Simulation summary

[PBEsol ΔSCF on r²SCAN+rVV10 geometries] O/TiN(111) (1 ML in bulk-continuation N sites, 1/3 of the O present as OH), surface Ti atom (bonded to 2 O and 3 N, and to N of the adsorbate; 1.0 Å below the adsorbate-free surface's top heavy atom; one of 2 alike) beside adsorbed atomic N, surface coverage 1.08 nm⁻² (remark: its lab check passed, but had no case like this; an idealized termination; a bond of the surface opens): Ti 2p3/2 relative binding energy (substrate line set to zero) = 0.53 eV